Calculated properties

[r2SCAN+D3(BJ)] monoclinic Nb8V2Mo (100) surface in C2/m, 15.1 Å film: electronic density of states near the Fermi level (within about 0.2 eV) = 1.264 states/eV per atom
[DFT (PBEsol)] D019 Ti3In in P63/mmc, Al substituting for In, 1 in 6 (remark: doubtful: the average over energy may be far from the value at the Fermi level itself, and can even change the other way): electronic density of states near the Fermi level (within about 0.4 eV) = 1.214 states/eV per atom
[PET-OMat-S (machine-learned potential)] monoclinic Pt3Cu7 in C2/m (remark: without LO-TO splitting): top zone-centre optical mode = 227 cm⁻¹
[DFT (PBEsol)] CsRb2Mg12As9 in Cmmm: V/N = 26.0 Å³/atom